Computed values

According to r²SCAN+rVV10, the reaction Cl* + H* → HCl(g) (recombinative desorption) at two bonded surface atoms (Al-Cl and As-H) on otherwise clean AlAs(110) (1.36 nm² cell) has a change in the cell's outward dipole (at the transition state, from the surface before the step) of 0.17 e Å and a change in the cell's outward dipole (after the step, with any gaseous product gone, from the surface before the step) of 0.15 e Å.
According to r²SCAN+rVV10, the etch step (*O)SiF3 + HF(g) + NH3(g) → *OH + NH3(g) + SiF4(g) (HF breaking the last Si-O back bond, with NH3 as the proton's relay; once the site has reacted with 2 HF) on a-SiO2 surface at a coverage of 4.1 F nm⁻² (at the Si that starts bonded to F at 1.56, F at 1.57, F at 1.57 and O at 1.60 Å, whose 1.60 Å bond breaks, 1.45 nm² cell) (remark: one patch of a glass that a learned potential made; one site of one small amorphous model; the saddle covers only a later part of the step; the surface is metastable, as it has a lower form) has a change in the cell's outward dipole (at the transition state, from the surface before the step) of 0.60 e Å.
According to r²SCAN+rVV10, the reaction AlMe2* → AlMe* + Me* (further dissociation; following AlMe3 → AlMe2* + Me*; the grafted Al is bonded to two O of the surface) on monoclinic HfO2(-111), bare (1.31 nm² cell) has a change in the cell's outward dipole (with the products adsorbed, from the surface before the step) of 0.43 e Å.
At the r²SCAN+rVV10 level, the reaction O-TiCl3* + H2O → O-TiCl2(OH)* + HCl (co-reactant's ligand exchange; following O-H* + TiCl4 → O-TiCl3* + HCl; the grafted Ti is bonded to two O and one OH of the surface) on amorphous Ta2O5 with 4.7 OH per nm² (1.27 nm² cell) (remark: one patch of a glass that a learned potential made) shows a change in the cell's outward dipole (after the step, with any gaseous product gone, from the surface before the step) of -0.02 e Å.
According to r²SCAN+rVV10, the etch step (*Ge)2GeI2 → the surface without it + GeI2(g) (GeI2 leaving; once the site has reacted with 1 HI) on Ge(100)-(2×1), with one H on each dimer atom (1.28 nm² cell) has a change in the cell's outward dipole (after the step, with any gaseous product gone, from the surface before the step) of 0.13 e Å.
According to r²SCAN+rVV10, the reaction Ga-N-H* + SiH2I2 → Ga-N-SiH2I* + HI (next cycle's ligand exchange; following N-H* + GaMe3 → N-GaMe2* + CH4 and then N-GaMe2* + NH3 → N-GaMe(NH2)* + CH4 and then N-GaMe(NH2)* + NH3 → N-Ga(NH2)2* + CH4; the grafted Ga is bonded to one N and one NH2 of the surface) on β-Si3N4(0001) slab with 6.0 NH2 and 6.0 NH surface sites per nm² (1.50 nm² cell) has a change in the cell's outward dipole (after the step, with any gaseous product gone, from the surface before the step) of -0.30 e Å.
At the r²SCAN+rVV10 level, the etch step (*Si)GeCl3 + *Si-Cl → *Si-*Si + GeCl4(g), where the two that stay were already bonded before the step (GeCl4 leaving, with a neighbour's Cl; once the site has reacted with 2 HCl) on (100) surface of Si0.5Ge0.5 in the 2×1 reconstruction with one Cl at each end of every dimer (at the Ge that starts bonded to Cl at 2.15, Cl at 2.16, Cl at 2.16 and Si at 2.45 Å, whose 2.45 Å bond breaks, 1.22 nm² cell) (remark: includes the strain of a crowded layer; one random arrangement of the alloy; the saddle covers only part of the step) shows a change in the cell's outward dipole (at the transition state, from the surface before the step) of 0.32 e Å, a Hirshfeld charge of the reacting Ge atom (at the transition state) of 0.38 e and a Hirshfeld charge of the reacting Cl atom (at the transition state) of 0.00 e.
According to r²SCAN+rVV10, the etch step (*Si)GeHCl2 + H(g) → *Si• + GeH2Cl2(g) (H• breaking the last Ge-Si back bond, from the Ge side) on Si(111):H (1 H per top Si) (1.15 nm² cell) has a change in the cell's outward dipole (after the step, with any gaseous product gone, from the surface before the step) of 0.31 e Å.
According to r²SCAN+rVV10, the etch step *GaBr + HBr(g) → *GaBr-Br + H (on 1 As), where Br is shared with Ga (HBr splitting its H-Br bond; once the site has reacted with 1 HBr) on adsorbate-free GaAs(110) (1.35 nm² cell) (remark: the molecule first splits at other atoms; the saddle covers only a later part of the step) has a change in the cell's outward dipole (at the transition state, from the surface before the step) of 0.00 e Å.
At the r²SCAN+rVV10 level, the etch step (*C)2(*CH)CH + HCl(g) → (*C)2CHCl + *CH2 (HCl breaking the C-C dimer bond) on diamond(100)-(2×1) with each dimer atom capped by one H (1.01 nm² cell) shows a change in the cell's outward dipole (with the products adsorbed, from the surface before the step) of -0.25 e Å.
At the r²SCAN+rVV10 level, the etch step CF3I(g) → CF3 (on 1 O) + I (on 3 In) (CF3I breaking its C-I bond) on bare (111) surface of cubic bixbyite In2O3 (1.78 nm² cell) shows a change in the cell's outward dipole (with the products adsorbed, from the surface before the step) of -0.27 e Å.
At the r²SCAN+rVV10 level, the reaction O-H* + Ge(NMe2)4 → O-Ge(NMe2)3* + HNMe2 (first ligand exchange) on hydroxylated α-Al2O3(0001), with 15.3 bridging OH per nm² (1.37 nm² cell) shows a change in the cell's outward dipole (after the step, with any gaseous product gone, from the surface before the step) of 0.11 e Å.
According to r²SCAN+rVV10, the reaction Sb(CH3)3(g) → Sb(CH3)2* + CH3* (dissociative adsorption; Sb(CH3)2 goes to the P atom and CH3 to the In atom) at two bonded surface atoms (bare In and bare P) on bare InP (110) surface (1.47 nm² cell) has a change in the cell's outward dipole (at the transition state, from the surface before the step) of 0.53 e Å and a change in the cell's outward dipole (with the products adsorbed, from the surface before the step) of 0.39 e Å.
At the r²SCAN+rVV10 level, the reaction N2H4(g) + H* → N2H3* + H2(g) (exchange with a surface group; the molecule's H atom bonds to the surface group's H atom, and the rest of the molecule stays on the surface) at a surface Ga atom on otherwise clean GaN(11-20) (1.14 nm² cell) shows a change in the cell's outward dipole (at the transition state, from the surface before the step) of 0.35 e Å and a change in the cell's outward dipole (after the step, with any gaseous product gone, from the surface before the step) of 0.23 e Å.
According to r²SCAN+rVV10, a neutral S atom on Si's site in strained H:Si(001)-2×1 (ε∥ = −3.0%) (2.22 nm² cell) (remark: a carrier lies partly on the slab's underside; a state is metallic, and so sensitive to the k-mesh) has a change in the cell's outward dipole (with S in the top atomic layer, without that site's H, from the slab with S in the ninth atomic layer) of 0.52 e Å.
At the r²SCAN+rVV10 level, the etch step *AlF + HF(g) → *AlF-F + H (on 1 N) (HF splitting its H-F bond) on AlN(0001), with three F for every four top Al atoms (at a site with one Al that starts bonded to F at 1.67, N at 1.91, N at 1.93 and N at 1.93 Å, 1.00 nm² cell) (remark: the polar slab has an unscreened field) shows a change in the cell's outward dipole (with the products adsorbed, from the surface before the step) of 0.06 e Å.
According to r²SCAN+rVV10, the etch step *Ga + *AsH2 + HF(g) → *Ga-F + AsH3(g) (HF turning AsH2 into AsH3, with its F going to Ga; once the site has reacted with 2 HF) on bare In0.5Ga0.5As(110) (1.46 nm² cell) (remark: the alloy is an ordered stand-in) has a change in the cell's outward dipole (after the step, with any gaseous product gone, from the surface before the step) of -0.32 e Å.